Computed values

1. TlMnF3 [Pm-3m], -1% uniaxial strain along [001]: mBJ maximum local spin moment 4.601 Bohr magnetons; vs measured: unstrained TlMnF3 (cubic perovskite, Pm-3m): ordered moment 4.9 μB (for Mn, 4.2 K, neutron diffraction)